Q: What does LAK on r²SCAN geometries give for an O atom (bonded to 1 In, 1 Ga and 2 Zn; 3.50 Å from the defect) at an O vacancy with one H 3.6 Å away (charge -1; as H on metal; the missing O was bonded to 2 In and 2 Zn; the metals nearest to the vacant site are In at 1.8 Å, In at 2.1 Å, Zn at 2.3 Å, Zn at 2.4 Å and In at 3.5 Å) in amorphous In-Ga-Zn oxide (In:Ga:Zn = 1:1:4) (remark: such values missed their lab check; a learned potential made the glass; it may ionize in a larger cell; metals trap two of the electrons, and in HSE06 such forms are almost never as stable as charge +1)?
A: The ¹⁷O NMR quadrupolar coupling parameter C_Q is 2.48 MHz.

Q: What does HSE06 on r²SCAN geometries give for an O atom (bonded to 2 In and 2 Zn; 3.67 Å from the defect) at interstitial H (charge +1; as a hydroxyl; nearest metals Zn at 2.4 Å, Zn at 2.5 Å, In at 2.6 Å, In at 2.7 Å and In at 2.7 Å) in In-Zn-O in the amorphous phase (In:Zn at. ratio 1:3) (remark: such values missed their lab check; a learned potential made the glass)?
A: The ¹⁷O NMR quadrupolar coupling parameter C_Q is -3.04 MHz.

Q: What does LAK on r²SCAN geometries give for an O atom (bonded to 4 Zn; 3.81 Å from the defect) at an O vacancy (charge +2; the missing O was bonded to 1 Ga and 2 Zn; nearest metals Zn at 2.4 Å, Ga at 2.4 Å, Zn at 3.0 Å, Zn at 3.2 Å and Zn at 3.5 Å) in Ga-Zn-O in the amorphous phase (Ga:Zn at. ratio 1:2) (remark: such values missed their lab check; a learned potential made the glass)?
A: The ¹⁷O NMR quadrupolar coupling parameter C_Q is 4.28 MHz.

Q: What does HSE06 on r²SCAN geometries give for an O atom (bonded to 1 In and 3 Zn; 2.97 Å from the defect) at two interstitial H from a split H2 (charge 0; as one H on metal and a hydroxyl; the metals nearest to either H are Zn at 1.7 Å, Zn at 1.7 Å, Zn at 2.3 Å, Zn at 2.4 Å and Zn at 2.6 Å) in In-Zn-O in the amorphous phase (In:Zn at. ratio 1:5) (remark: such values missed their lab check; a learned potential made the glass)?
A: The ¹⁷O NMR quadrupolar coupling parameter C_Q is -2.47 MHz.

Task: estimate the LAK on r²SCAN geometries result for an O atom (bonded to 3 In and 1 Ga; 3.17 Å from the defect) at an O vacancy (charge +2; the missing O was bonded to 1 In and 2 Ga; nearest metals In at 2.2 Å, Ga at 2.4 Å, Ga at 3.2 Å, In at 3.7 Å and Ga at 3.8 Å) in amorphous In-Ga-Zn-O (In:Ga:Zn = 3:2:1) (remark: such values missed their lab check; a learned potential made the glass).
Answer: ¹⁷O NMR quadrupolar coupling parameter C_Q 1.41 MHz

Task: estimate the HSE06 on r²SCAN geometries result for an O atom (bonded to 2 In and 1 Ga; 3.17 Å from the defect) at an O vacancy holding one H (charge -1; as H on metal; the missing O was bonded to 1 In and 2 Ga; nearest metals Ga at 1.7 Å, Ga at 1.9 Å, In at 1.9 Å, In at 3.2 Å and In at 3.3 Å) in amorphous In-Ga oxide (In:Ga = 2:1) (remark: such values missed their lab check; a learned potential made the glass; it may ionize in a larger cell; metals trap two of the electrons, and in HSE06 such forms are almost never as stable as charge +1; the sign means little, as η is near 1).
Answer: ¹⁷O NMR quadrupolar coupling parameter C_Q 4.82 MHz

Q: What does LAK on r²SCAN geometries give for an O atom (bonded to 4 In; 3.36 Å from the defect) at two interstitial H from a split H2 (charge 0; as one H on metal and a hydroxyl; the metals nearest to either H are In at 1.9 Å, In at 2.4 Å, Ga at 2.4 Å, In at 2.5 Å and In at 2.9 Å) in In-Ga-O in the amorphous phase (In:Ga at. ratio 3:1) (remark: such values missed their lab check; a learned potential made the glass; the sign means little, as η is near 1)?
A: The ¹⁷O NMR quadrupolar coupling parameter C_Q is -2.01 MHz.

Task: estimate the LAK on r²SCAN geometries result for an O atom (bonded to 2 Ga and 1 Zn; 3.40 Å from the defect) at interstitial H (charge -1; as a hydroxyl; nearest metals Ga at 2.5 Å, In at 2.6 Å, In at 2.7 Å, In at 3.0 Å and In at 3.2 Å) in amorphous In-Ga-Zn-O (In:Ga:Zn = 2:3:1) (remark: such values missed their lab check; a learned potential made the glass; it may ionize in a larger cell; metals trap two of the electrons, and in HSE06 such forms are almost never as stable as charge +1).
Answer: ¹⁷O NMR quadrupolar coupling parameter C_Q -4.61 MHz

Q: What does r2SCAN give for an O atom (bonded to 1 In and 2 Ga; 2.78 Å from the defect) at an O vacancy with one H 2.2 Å away (charge -1; as H on metal; the missing O was bonded to 1 In, 1 Ga and 2 Zn; the metals nearest to the vacant site are Ga at 1.7 Å, Zn at 1.8 Å, Zn at 2.3 Å, In at 2.4 Å and Zn at 2.9 Å) in InGaZnO4 (amorphous, quench rate = 3 K/ps) (remark: such values missed their lab check; a learned potential made the glass; metals trap two of the electrons, and in HSE06 such forms are almost never as stable as charge +1)?
A: The ¹⁷O NMR quadrupolar coupling parameter C_Q is 4.24 MHz and the ηQ is 0.25.

Q: What does LAK on r²SCAN geometries give for an O atom (bonded to 1 In and 2 Ga; 2.94 Å from the defect) at an O vacancy holding one H (charge -1; as H on metal; the missing O was bonded to 1 In and 2 Ga; nearest metals Ga at 1.6 Å, In at 1.7 Å, Ga at 2.2 Å, Ga at 3.3 Å and In at 3.4 Å) in In-Ga-O in the amorphous phase (In:Ga at. ratio 1:5) (remark: such values missed their lab check; a learned potential made the glass; metals trap two of the electrons, and in HSE06 such forms are almost never as stable as charge +1; includes a lasting rearrangement of the glass)?
A: The ¹⁷O NMR quadrupolar coupling parameter C_Q is 4.40 MHz.

Task: estimate the r2SCAN result for an O atom (bonded to 1 In and 3 Zn; 3.10 Å from the defect) at an O vacancy with one H 2.8 Å away (charge -1; as H on metal; the missing O was bonded to 1 In, 1 Ga and 2 Zn; the metals nearest to the vacant site are Ga at 1.5 Å, In at 1.8 Å, Zn at 2.7 Å, Zn at 2.9 Å and Zn at 3.0 Å) in amorphous In-Ga-Zn-O (In:Ga:Zn = 3:1:2) (remark: such values missed their lab check; a learned potential made the glass; it may ionize in a larger cell; metals trap two of the electrons, and in HSE06 such forms are almost never as stable as charge +1).
Answer: ¹⁷O NMR quadrupolar coupling parameter C_Q 4.71 MHz and ηQ 0.28

Q: What does HSE06 on r²SCAN geometries give for an O atom (bonded to 2 Ga and 1 Zn; 3.74 Å from the defect) at an O vacancy with one H 2.5 Å away (charge -1; as H on metal; the missing O was bonded to 1 Ga and 2 Zn; the metals nearest to the vacant site are Ga at 1.6 Å, Zn at 1.7 Å, Zn at 2.2 Å, Ga at 2.9 Å and Ga at 3.3 Å) in amorphous Ga-Zn oxide (Ga:Zn = 1:1) (remark: such values missed their lab check; a learned potential made the glass; metals trap two of the electrons)?
A: The ¹⁷O NMR quadrupolar coupling parameter C_Q is 4.62 MHz.

Q: What does HSE06 on r²SCAN geometries give for an O atom (bonded to 3 Ga; 2.75 Å from the defect) (the higher in coupling of 2 such) at interstitial H (charge -1; as H on metal; nearest metals Ga at 1.7 Å, Zn at 1.8 Å, Ga at 2.8 Å, Ga at 3.0 Å and Ga at 3.1 Å) in amorphous In-Ga-Zn oxide (In:Ga:Zn = 1:4:1) (remark: such values missed their lab check; a learned potential made the glass; usually not the lowest form at this charge)?
A: The ¹⁷O NMR quadrupolar coupling parameter C_Q is 4.59 MHz.

Q: What does r²SCAN with semicore states give for an O atom (bonded to 1 In and 3 Zn at 1.95 to 2.15 Å) in amorphous In-Ga-Zn-O (In:Ga:Zn = 2:1:3) (defect-free, quenched sample 5) (remark: such values missed their lab check; a learned potential made the glass; the sign means little, as η is near 1)?
A: The ¹⁷O NMR quadrupolar coupling parameter C_Q is -2.90 MHz.

Task: estimate the r²SCAN with semicore states result for an O atom (bonded to 1 Ga and 2 Zn at 1.83 to 1.99 Å) in Ga-Zn-O in the amorphous phase (Ga:Zn at. ratio 5:1) (defect-free, quenched sample 3) (remark: such values missed their lab check; a learned potential made the glass).
Answer: ¹⁷O NMR quadrupolar coupling parameter C_Q 5.74 MHz

Task: estimate the HSE06 on r²SCAN geometries result for an O atom (bonded to 1 Ga and 2 Zn; 3.70 Å from the defect) at interstitial H (charge +1; as a hydroxyl; nearest metals Zn at 2.2 Å, Zn at 2.4 Å, Ga at 2.4 Å, In at 2.7 Å and Zn at 2.8 Å) in amorphous In-Ga-Zn-O (In:Ga:Zn = 1:3:6) (remark: such values missed their lab check; a learned potential made the glass).
Answer: ¹⁷O NMR quadrupolar coupling parameter C_Q 4.22 MHz

Q: What does LAK on r²SCAN geometries give for an O atom (bonded to 2 In and 2 Ga at 2.00 to 2.28 Å) in amorphous In-Ga oxide (In:Ga = 1:2) (defect-free, quenched sample 4) (remark: such values missed their lab check; a learned potential made the glass)?
A: The ¹⁷O NMR quadrupolar coupling parameter C_Q is 2.57 MHz.

Task: estimate the LAK on r²SCAN geometries result for an O atom (bonded to 3 In and 1 Zn; 3.93 Å from the defect) at interstitial H (charge +1; as a hydroxyl; nearest metals In at 2.6 Å, In at 2.6 Å, In at 2.6 Å, In at 2.7 Å and Zn at 2.8 Å) in In-Zn-O in the amorphous phase (In:Zn at. ratio 2:1) (remark: such values missed their lab check; a learned potential made the glass; includes a lasting rearrangement of the glass).
Answer: ¹⁷O NMR quadrupolar coupling parameter C_Q 3.77 MHz

Q: What does r²SCAN with semicore states give for an O atom (bonded to 2 In and 1 Ga at 1.82 to 2.09 Å) in amorphous In-Ga-Zn oxide (In:Ga:Zn = 1:2:1) (defect-free, quenched sample 8) (remark: such values missed their lab check; a learned potential made the glass)?
A: The ¹⁷O NMR quadrupolar coupling parameter C_Q is 5.20 MHz.

Task: estimate the HSE06 on r²SCAN geometries result for an O atom (of a hydroxyl; neighbours Ga at 1.89 Å (which has 4 O), Ga at 1.92 Å (4 O); H at 0.973 Å; 0.97 Å from the defect) at interstitial H (charge +1; as a hydroxyl; nearest metals Ga at 2.4 Å, Ga at 2.5 Å, Ga at 2.7 Å, Ga at 3.0 Å and Ga at 3.5 Å) in a-Ga2O3 (remark: such values missed their lab check; a learned potential made the glass; includes a lasting rearrangement of the glass; the sign means little, as η is near 1).
Answer: ¹⁷O NMR quadrupolar coupling parameter C_Q 7.42 MHz and ηQ 0.83

Q: What does LAK on r²SCAN geometries give for an O atom (bonded to 1 In and 3 Zn; 2.72 Å from the defect) at interstitial H (charge +1; as a hydroxyl; nearest metals Zn at 2.4 Å, Zn at 2.4 Å, Zn at 2.5 Å, Zn at 2.6 Å and In at 2.6 Å) in In-Zn-O in the amorphous phase (In:Zn at. ratio 1:2) (remark: such values missed their lab check; a learned potential made the glass)?
A: The ¹⁷O NMR quadrupolar coupling parameter C_Q is -1.77 MHz.

Task: estimate the LAK on r²SCAN geometries result for an O atom (bonded to 1 Ga and 2 Zn; 3.31 Å from the defect) at an O vacancy holding one H (charge -1; as H on metal; the missing O was bonded to 4 Zn; nearest metals Zn at 1.6 Å, Zn at 1.7 Å, Zn at 1.7 Å, Zn at 2.2 Å and Zn at 3.5 Å) in Ga-Zn-O in the amorphous phase (Ga:Zn at. ratio 1:5) (remark: such values missed their lab check; a learned potential made the glass; metals trap two of the electrons, and in HSE06 such forms are almost never as stable as charge +1).
Answer: ¹⁷O NMR quadrupolar coupling parameter C_Q 3.72 MHz

Task: estimate the r2SCAN result for an O atom (bonded to 2 In and 1 Ga; 1.76 Å from the defect) at an O vacancy holding two H (charge +2; as one H on metal and a hydroxyl; the missing O was bonded to 3 In and 1 Ga; nearest metals In at 2.0 Å, In at 2.2 Å, Ga at 2.4 Å, In at 2.8 Å and In at 3.8 Å) in amorphous In-Ga oxide (In:Ga = 1:1) (remark: such values missed their lab check; a learned potential made the glass).
Answer: ¹⁷O NMR quadrupolar coupling parameter C_Q 4.82 MHz and ηQ 0.02

Q: What does r2SCAN give for an O atom (neighbours Ga at 1.83 Å (which has 4 O), Zn at 1.89 Å (4 O), Zn at 1.90 Å (4 O); 2.83 Å from the defect) at an O vacancy holding one H (charge +1; as H on metal; the missing O was bonded to 2 Ga and 1 Zn; nearest metals Ga at 1.7 Å, Zn at 3.0 Å, Ga at 3.0 Å, Ga at 3.2 Å and Ga at 3.5 Å) in Ga-Zn-O in the amorphous phase (Ga:Zn at. ratio 2:1) (remark: such values missed their lab check; a learned potential made the glass; includes a lasting rearrangement of the glass)?
A: The ¹⁷O NMR quadrupolar coupling parameter C_Q is 3.45 MHz and the ηQ is 0.85.

Q: What does r2SCAN give for an O atom (bonded to 3 In and 1 Zn; 3.21 Å from the defect) at interstitial H (charge +1; as a hydroxyl; nearest metals Zn at 2.5 Å, In at 2.6 Å, In at 2.6 Å, In at 3.0 Å and Zn at 3.2 Å) in In-Zn-O in the amorphous phase (In:Zn at. ratio 5:1) (remark: such values missed their lab check; a learned potential made the glass)?
A: The ¹⁷O NMR quadrupolar coupling parameter C_Q is 2.27 MHz and the ηQ is 0.39.